Computed values

crystal & symmetry & case & theory & remark & result \\
\hline
amorphous indium gallium oxide with an atomic In:Ga ratio of 1:5 & - & O atom (neighbours Ga at 1.82 Å (which has 4 O), Ga at 1.83 Å (4 O), Ga at 2.08 Å (3 O); 3.13 Å from the defect) at an O vacancy holding one H (charge -1; as H on metal; the missing O was bonded to 4 Ga; nearest metals Ga at 1.4 Å, Ga at 1.8 Å, Ga at 2.3 Å, Ga at 2.5 Å and Ga at 3.3 Å) & HSE06 ΔSCF on r²SCAN geometries & not checked against measurements; a learned potential made the glass; it may ionize in a larger cell; metals trap two of the electrons, and in HSE06 such forms are almost never as stable as charge +1; without the cell's charged background, about 0.2 eV higher per unit of positive charge & E$_B$(O 1s) − ⟨E$_B$(O 1s, defect-free film)⟩ -0.19 eV \\
hydroxylated h-La$_2$O$_3$(0001) with 10.0 OH nm⁻² & - & O atom (in C6H17N2OZr; bonded to H and Zr, and to La of the surface; accepting an H bond from O) of the adsorbed product of the step O-Zr(NEtMe)3* + H2O → O-Zr(NEtMe)2(OH)* + HNEtMe (earlier: Zr(NEtMe)4 binds at O-H and loses NEtMe as HNEtMe), coverage 0.83 per nm² & PBEsol ΔSCF on r²SCAN+rVV10 geometries & not checked against measurements; one of several forms of this termination; the surface is metastable, as it has a lower form; the product may have lower forms; a little less sure, as it converged slowly & oxygen 1s core-electron binding energy shift (ΔCEBE) from O bonded to 2 H in gaseous H$_2$O -4.85 eV \\
amorphous HfO$_2$ film with TaN(001) top and bottom electrodes and 4.8 × 10¹⁴ cm⁻² of extra oxygen & - & added O atom (bonded to 1 Hf at 2.07 Å and 4 Ta at 2.16 to 2.64 Å; 0.9 Å outside the electrode's outer plane) at O on N's site (0.9 Å outside the electrode's outer plane) in a stack & PBEsol ΔSCF on r²SCAN geometries & atoms' shifts narrowly missed their lab check; one small model of the interface; the stack has a lower, rebuilt form; the shift's zero is unsure by a few tenths of an eV & ΔE$_B$(O 1s) relative to the mean E$_B$ 3 to 5.5 Å from the metal in amorphous HfO$_2$ without the defect 0.20 eV; O 1s core-level shift in the initial-state approximation, referenced to the average over sites 3–5.5 Å from the metal in defect-free a-HfO$_2$ 0.93 eV; final-state component of the O 1s CLS vs. the mean line in defect-free a-HfO$_2$ at 3–5.5 Å from the metal -0.73 eV \\
(0001)-oriented α-Al$_2$O$_3$ with its surface hydroxylated to 15.3 bridging OH per nm² & - & O atom (in CH3AlClO3; bonded to 2 O; accepting an H bond from O) of the adsorbed product of the step O-AlMeCl* + O3 → O-AlCl(OOOMe)* (earlier: AlMe2Cl monomer binds at O-H and loses Me as CH4), coverage 0.73 per nm² & PBEsol ΔSCF on r²SCAN+rVV10 geometries & not checked against measurements; the product may have lower forms; less sure, as electrons probably drifted into a level that the hole pulls down & O 1s BE shift relative to gas-phase O$_3$, O bonded to 2 O -8.49 eV \\
bare GaN (10$\bar{1}$0) substrate & - & O atom (in O4Ru; bonded to Ru, and to 2 Ga of the surface) of reacted RuO4 (split into O3Ru (on Ga and N) and O (on Ga)), coverage 1.01 per nm² & PBEsol ΔSCF on r²SCAN+rVV10 geometries & not checked against measurements; other products may be lower; less sure, as electrons probably drifted into a level that the hole pulls down & O 1s BE shift (reference: O attached to Ru in RuO$_4$ vapor) -4.63 eV \\
a-In–Ga–Zn–O with cation ratio In:Ga:Zn = 4:1:1 & - & O atom (of those within 4 Å) whose 1s level changes most at an O vacancy (charge 0) & HSE06 ΔSCF on r²SCAN geometries & not checked against measurements; a learned potential made the glass; some sites may ionize in a larger cell; some sites aren't minima in HSE06; some sites include a lasting rearrangement of the glass & mean O 1s binding energy of the 3 sites bound to 3 In minus that of all O atoms in the defect-free film -0.34 eV; mean O 1s binding-energy shift of the 3 sites coordinated by 3 In and 1 Zn, referenced to the mean for O in the defect-free film 0.04 eV; mean O 1s binding energy of the 6 sites bound to 4 In minus that of all O atoms in the defect-free film -0.04 eV \\
partially F-terminated AlN(0001) (three F to every four top Al atoms) & - & O atom (bonded to 2 H, and to Al of the surface; donating 2 H bonds to F) of intact adsorbed H2O, coverage 1.00 per nm² & PBEsol ΔSCF on r²SCAN+rVV10 geometries & not checked against measurements; the slab has an unscreened polarization field; a bond of the surface opens & oxygen 1s core-electron binding energy shift (ΔCEBE) from O bonded to 2 H in gaseous H$_2$O 0.49 eV \\
a-Ga$_2$O$_3$ & - & O atom (of a hydroxyl; neighbours Ga at 2.05 Å (which has 6 O), Ga at 2.12 Å (5 O), Ga at 2.19 Å (5 O); H at 0.979 Å; 0.98 Å from the defect) at interstitial H (charge +1; as a hydroxyl; nearest metals Ga at 2.5 Å, Ga at 2.5 Å, Ga at 2.6 Å, Ga at 2.8 Å and Ga at 2.8 Å) & HSE06 ΔSCF on r²SCAN geometries & a learned potential made the glass; without the cell's charged background, about 0.2 eV higher per unit of positive charge & E$_B$(O 1s) − ⟨E$_B$(O 1s, defect-free film)⟩ 1.16 eV \\
a-In–Ga–Zn–O with cation ratio In:Ga:Zn = 5:1:6 & - & O atom (neighbours Zn at 2.00 Å (which has 4 O), In at 2.09 Å (4 O), Zn at 2.11 Å (4 O), In at 2.30 Å (6 O); 2.69 Å from the defect) at an O vacancy (charge +2; the missing O was bonded to 2 In and 2 Zn; nearest metals Zn at 2.1 Å, In at 2.2 Å, In at 2.3 Å, Zn at 2.4 Å and Zn at 3.2 Å) & r²SCAN ΔSCF & not checked against measurements; a learned potential made the glass; without the cell's charged background, about 0.2 eV higher per unit of positive charge & E$_B$(O 1s) − ⟨E$_B$(O 1s, defect-free film)⟩ 0.56 eV \\
Hf$_{0.5}$Zr$_{0.5}$O$_2$ on Si(001) with an interfacial SiO$_2$ layer & - & O atom (bonded to 2 Si at 1.61 to 1.70 Å with an angle of 160°; 1.7 Å from the defect's centre; at the Si/SiO2 interface at the channel's lower face) at a Si dangling bond (backed by two Si and one O) (charge -1; 0.1 Å into the Si from the Si/SiO2 interface at the channel's lower face) in a stack & r²SCAN ΔSCF on HSE06 geometries & atoms' shifts narrowly missed their lab check; one small model of the interface & O 1s BE shift vs. the same atom without the defect -1.03 eV \\
a-In–Ga–Zn–O with cation ratio In:Ga:Zn = 3:2:1 & - & O atom (of a hydroxyl; neighbours Ga at 2.02 Å (which has 5 O), In at 2.17 Å (6 O), In at 2.21 Å (6 O); H at 0.994 Å; 0.99 Å from the defect) at interstitial H (charge +1; as a hydroxyl; nearest metals Ga at 2.4 Å, Ga at 2.6 Å, Ga at 2.6 Å, In at 2.6 Å and In at 2.9 Å) & LAK ΔSCF on r²SCAN geometries & a learned potential made the glass; without the cell's charged background, about 0.2 eV higher per unit of positive charge & E$_B$(O 1s) − ⟨E$_B$(O 1s, defect-free film)⟩ 1.99 eV \\
amorphous SiO$_2$ on the ($\bar{2}$01) surface of β-Ga$_2$O$_3$ & - & O atom (bonded to 2 Si at 1.64 to 1.66 Å with an angle of 131°; 5.0 Å from the defect's centre; 1.5 Å into the amorphous SiO2 from the interface) at interstitial H (charge +1; 0.3 Å into the β-Ga2O3 from the interface) in a stack & HSE06 ΔSCF & atoms' shifts narrowly missed their lab check; one small model of the interface; a lower structure may be missing & O 1s BE shift vs. the same atom without the defect 0.30 eV \\
monoclinic HfO$_2$ & - & F$_\text{i}$–Ca$_\text{Hf}$ center, charge -3, atom: O with 3 Hf at 1.98 to 2.87 Å, 1 Ca at 2.32 Å, 1 F at 2.37 Å and 1 O at 2.41 Å, 2.3 Å from the defect & HSE06 ΔSCF on r²SCAN geometries & such values missed their lab check & ΔE$_B$(O 1s) relative to the same site in the perfect lattice -1.53 eV; O 1s core-level binding energy shift relative to the average over O sites in the perfect crystal -1.79 eV \\
HfO$_2$ on Si(001) with an interfacial SiO$_2$ layer & - & O atom (bonded to 4 Hf at 2.06 to 2.56 Å; 1.1 Å from the defect's centre; 1.9 Å into the amorphous HfO2 from the SiO2/HfO2 interface nearest the channel's upper face) at an O vacancy (charge +2; 1.6 Å into the amorphous HfO2 from the SiO2/HfO2 interface nearest the channel's upper face) in a stack & r²SCAN ΔSCF on HSE06 geometries & atoms' shifts narrowly missed their lab check; one small model of the interface; includes a wider rearrangement of the stack; atoms move off their sites; the defect has rebonded away from its first site; a final state kept from drawing electrons into an empty level; includes this model's interface dipole & ΔE$_B$(O 1s) relative to the average inside the defect-free amorphous SiO$_2$ on the upper channel surface -1.05 eV \\
amorphous indium gallium oxide with an atomic In:Ga ratio of 2:1 & - & O atom (neighbours Ga at 1.88 Å (which has 5 O), Ga at 1.91 Å (5 O), In at 2.20 Å (6 O), In at 2.46 Å (6 O)), defect-free, quenched sample 7 & HSE06 ΔSCF on r²SCAN geometries & not checked against measurements; a learned potential made the glass & E$_B$(O 1s) − ⟨E$_B$(O 1s, defect-free film)⟩ -0.19 eV \\
cubic Sc2O3 & Ia-3 & interstitial H next to interstitial H, charge 0, atom: O with 4 Sc at 2.07 to 2.17 Å, 2.2 Å from the defect & PBEsol ΔSCF on r²SCAN geometries & such values missed their lab check & ΔBE(O 1s) vs. defect-free bulk -0.08 eV \\
amorphous In-Ga-Zn oxide (In:Ga:Zn = 1:1:2) & - & O atom (of those within 4 Å) whose 1s level changes most at interstitial H (charge -1) & r²SCAN ΔSCF & not checked against measurements; a learned potential made the glass; without the cell's charged background, about 0.2 eV higher per unit of positive charge; some sites include a lasting rearrangement of the glass; most sites probably have a lower form & mean O 1s binding-energy shift of the 3 sites coordinated by 1 In and 2 Ga, referenced to the mean for O in the defect-free film 0.00 eV; site-averaged O 1s CLS in 1 In + 1 Ga + 1 Zn coordination (5 sites, site BE minus mean O BE in the defect-free film) -0.62 eV \\
ZrO$_2$($\bar{1}$11) (monoclinic, clean surface) & - & O atom (bonded to O, and to O of the surface) of intact adsorbed O3, coverage 0.75 per nm² & HSE06 ΔSCF on r²SCAN+rVV10 geometries & not checked against measurements; less sure, as electrons probably drifted into a level that the hole pulls down & O 1s core-electron binding energy shift (ΔCEBE) relative to O bound to O in an isolated O$_3$ molecule -1.59 eV \\
a-In–Ga–Zn–O with cation ratio In:Ga:Zn = 1:3:6 & - & O atom (neighbours Zn at 1.90 Å (which has 4 O), Zn at 1.97 Å (4 O), Zn at 2.00 Å (4 O), Zn at 2.09 Å (5 O); 3.06 Å from the defect) at an O vacancy with one H 4.0 Å away (charge -1; as H on metal; the missing O was bonded to 2 Ga and 2 Zn; the metals nearest to the vacant site are Ga at 1.3 Å, Zn at 1.8 Å, Zn at 2.0 Å, Zn at 3.1 Å and Ga at 3.6 Å) & HSE06 ΔSCF on r²SCAN geometries & not checked against measurements; a learned potential made the glass; metals trap two of the electrons, and in HSE06 such forms are almost never as stable as charge +1; includes a lasting rearrangement of the glass; without the cell's charged background, about 0.2 eV higher per unit of positive charge & E$_B$(O 1s) − ⟨E$_B$(O 1s, defect-free film)⟩ -0.22 eV \\
a-SiO$_2$/a-InGaZnO$_4$ stack (model 2) & - & O atom (bonded to 2 Ga at 1.84 to 1.86 Å and 1 Zn at 2.06 Å; 2.6 Å from the defect's centre; 3.3 Å into the amorphous InGaZnO4 from the interface) at an O vacancy with 2 N in place of 2 O beside it (charge +5; spin moment 1 μB; 4.0 Å into the amorphous InGaZnO4 from the interface) in a stack & r²SCAN ΔSCF on HSE06 geometries & atoms' shifts narrowly missed their lab check; one small model of the interface; the mean of any spin-split line; includes a wider rearrangement of the stack; an unsure alignment; atoms move off their sites; the defect has rebonded away from its first site & O 1s BE shift vs. the same atom without the defect 1.75 eV \\
amorphous InGaZn$_4$O$_7$ capped with amorphous Al$_2$O$_3$ & - & O atom (bonded to 1 Al at 1.91 Å, 1 Zn at 2.05 Å and 2 In at 2.17 to 2.28 Å; 2.5 Å from the defect's centre; 0.5 Å into the amorphous InGaZn4O7 from the interface) at interstitial O (charge -2; 0.6 Å into the amorphous Al2O3 from the interface) in a stack & HSE06 ΔSCF & atoms' shifts narrowly missed their lab check; one small model of the interface; includes a wider rearrangement of the stack & O 1s CLS vs. mean BE inside defect-free a-InGaZn$_4$O$_7$ -0.43 eV \\
ZnO & - & Li$_\text{i}$–Li$_\text{Zn}$ center, charge 0, atom: O with 2 Li at 1.95 to 1.96 Å and 3 Zn at 1.97 to 2.00 Å, 1.9 Å from the defect & r²SCAN ΔSCF & such values missed their lab check & ΔBE(O 1s) vs. defect-free bulk -0.15 eV; initial-state term of ΔE$_B$(O 1s) (defective minus perfect crystal) -0.29 eV; screening contribution to the O 1s binding-energy shift with respect to the pristine crystal 0.14 eV \\
a-In–Ga–Zn–O with cation ratio In:Ga:Zn = 1:4:1 & - & O atom (of a hydroxyl; neighbours Ga at 1.91 Å (which has 5 O), Ga at 1.95 Å (5 O); H at 0.980 Å; 0.98 Å from the defect) at interstitial H (charge -1; as a hydroxyl; nearest metals Ga at 2.4 Å, Ga at 2.6 Å, Zn at 2.7 Å, Ga at 2.8 Å and In at 3.0 Å) & r²SCAN ΔSCF & a learned potential made the glass; it may ionize in a larger cell; metals trap two of the electrons, and in HSE06 such forms are almost never as stable as charge +1; without the cell's charged background, about 0.2 eV higher per unit of positive charge & E$_B$(O 1s) − ⟨E$_B$(O 1s, defect-free film)⟩ 1.69 eV \\
amorphous gallium zinc oxide with an atomic Ga:Zn ratio of 1:2 & - & O atom (of those within 4 Å) whose 1s level changes most at an O vacancy holding one H (charge +1) & HSE06 ΔSCF on r²SCAN geometries & not checked against measurements; a learned potential made the glass; without the cell's charged background, about 0.2 eV higher per unit of positive charge; some sites include a lasting rearrangement of the glass & avg. ΔBE(O 1s) (21 sites, vs. mean O BE of the defect-free film) 0.21 eV; O 1s BE shift vs. the defect-free film's O mean (lowest of 21 sites) -0.65 eV; maximum ΔE$_B$(O 1s) over 21 sites, referenced to the mean for O in the defect-free film 1.02 eV; mean O 1s binding-energy shift of the 5 sites coordinated by 1 Ga and 2 Zn, referenced to the mean for O in the defect-free film -0.04 eV; mean O 1s binding-energy shift of the 10 sites coordinated by 1 Ga and 3 Zn, referenced to the mean for O in the defect-free film 0.23 eV \\